DFT results

At the r²SCAN level, Sr3SiP4 (Pnma) shows a first-order pressure coefficient of the electronic gap of 13.2 meV/GPa, a computed band gap volume deformation potential of -0.63 eV and a bulk modulus under hydrostatic loading of 47.6 GPa.